Simulation summary

Crystal & Symmetry & Theory & Calculated smallest direct gap [eV] & measured \\
\hline
B4 MgO & - & HSE03 & 4.836 & MgO (rock-salt, Fm-3m): band gap = 8.0 eV (approximate value) \\
YAgOS & I$\bar{4}$m2, No. 119 & DFT-HSE06 & 2.270 & - \\